- Sr2BiSbO6 (P2_1/c, no. 14): HSE06 computed energy band gap 3.19 eV
- HfZrMnSi2 (C2/m): r²SCAN computed energy band gap 0.00 eV
- Li3PaHf2Se6 (C2/m, no. 12): HSE06 computed energy band gap 0.00 eV
- Ba3Pd2In9 (Immm, no. 71): r²SCAN computed energy band gap 0.00 eV